First-principles data

crystal & symmetry & case & functional & remark & result \\
\hline
cubic Li1 Pd1 Si1 Y1 & F-43m & - & DFT (PBEsol) & - & heat of formation -0.74 eV atom⁻¹ \\
trigonal Ru1 Zr2 & P-3m1 & - & HSE12 & - & V/N 18.6 Å³/atom \\
27R-carborundum & - & -0.8% (0001) biaxial strain & r2SCAN meta-GGA & - & energy difference ΔE with respect to the unstrained lattice 2.633 meV per atom; mean in-plane normal stress in the tension-positive convention -5.182 GPa \\
monoclinic titanium orthosilicate (TiSiO4) & P2/c & same cell size and shape as SnSiO4 & BEEF-vdW & - & calculated Eg 1.99 eV \\
SnMo2S5Se & Cm & -3% biaxial strain in the (001) plane & DFT-LDA & doubtful & energy difference ΔE with respect to the unstrained lattice 13.31 meV per atom \\
monoclinic Cu2 O2 Sn1 & C2/c & - & SG4 & doubtful: the gap is so narrow that the bands may be inverted & hole effective mass mh* harmonically averaged over directions 0.799 m₀ \\
orthorhombic Cd1 O6 Pt1 Sn2 & Cmmm & +1.5% strain applied along the [001] axis & BLYP & - & V/N 14.0 Å³/atom \\
MoTa3Nb2C3 & P3m1 & - & PET-OMat-S (machine-learned potential) & - & softest optical mode frequency at q = 0 (negative if unstable) 45.39 cm⁻¹ \\
tetragonal B1 Ca1 N1 Pt1 & P4/nmm & - & DFT-LDA & - & electronic density of states near the Fermi level (within about 0.2 eV) 0.145 states/eV per atom \\
orthorhombic Cl3 Cs1 I2 Rb4 & Immm & - & DFT (PBEsol) & doubtful & hole effective mass mh* harmonically averaged over directions 1.385 m₀ \\
trigonal C3 Ta1 Ti2 & P-3m1 & - & MS0 & - & electronic density of states near the Fermi level (within about 0.2 eV) 0.236 states/eV per atom \\
hexagonal Al1 C2 Ta2 Ti1 & P6_3/mmc & - & DFT (PBEsol) & - & electronic density of states near the Fermi level (within about 0.4 eV) 0.280 states/eV per atom \\